| compound | case | method | remark | Pt Bader charge (ground state) [e] | Bader charge on core-ionised Pt, counting the hole's positive charge [e] | initial-state Pt 4f7/2 CLS range over like atoms (max − min) [eV] |
|---|---|---|---|---|---|---|
| adsorbate-free Pt(111) | surface Pt atom (bonded to 9 Pt, and to W of the adsorbate; 0.1 Å above the adsorbate-free surface's top heavy atom; Pt-Pt 2.71 to 2.93 Å, Pt-adsorbate W 2.65 Å; one of 2 alike) beside the adsorbed product of the step W(CO)5* → W(CO)4* + CO* (earlier: W(CO)6 dissociates at its bond to CO), coverage = 0.94/nm2 | r2SCAN on r2SCAN+rVV10 geometries | the program warned about the relaxation's electronic state; the product may have lower forms | -0.16 | -0.09 | 0.07 |